First-principles data

r2SCAN run on amorphous InGaZnO4 of low density (4.75 g/cm³), Zn atom (bonded to 4 O; 1.94 Å from the defect) at an O vacancy (charge +2; the missing O was bonded to 1 In, 1 Ga and 1 Zn; nearest metals Zn at 1.9 Å, In at 2.2 Å, Ga at 2.5 Å, Ga at 3.2 Å and Ga at 3.3 Å) (remark: such values missed their lab check; a learned potential made the glass) finished: ⁶⁷Zn C_Q = 23.1 MHz, quadrupolar asymmetry parameter ηQ = 0.42